First-principles data

An O atom (bonded to 1 In, 1 Ga and 2 Zn; 3.90 Å from the defect) at an O vacancy holding one H (charge -1; as H on metal; the missing O was bonded to 3 Ga; nearest metals Ga at 1.9 Å, Ga at 2.4 Å, Ga at 2.5 Å, Ga at 2.7 Å and Zn at 3.4 Å) in amorphous InGaZnO4 (cooled at 3 K/ps) was studied in r²SCAN (remark: such values missed their lab check; a learned potential made the glass; it may ionize in a larger cell; metals trap two of the electrons, and in HSE06 such forms are almost never as stable as charge +1), where its C_Q(¹⁷O) equals -2.45 MHz and its quadrupolar asymmetry equals 0.84.